Calculated properties

## non-crystalline SiO$_2$ bearing 4.1 surface OH groups per nm², reaction O-H* + O-Al(OH)2* → (O)2Al(OH)* + H2O (condensation; following O-H* + AlMe3 → O-AlMe2* + CH4 and then O-AlMe2* + H2O → O-AlMe(OH)* + CH4 and then O-AlMe(OH)* + H2O → O-Al(OH)2* + CH4; the grafted Al is bonded to one O and one OH of the surface), 1.45 nm² supercell
HSE06-D3(BJ)//r2SCAN+rVV10 results
remark: not checked against measurements; one patch of a glass that a learned potential made
energy barrier: 0.61 eV
reverse barrier from the adsorbed products: 0.59 eV
overall ΔE‡ including the desorption step (greatest rise from any state to any that follows it): 1.50 eV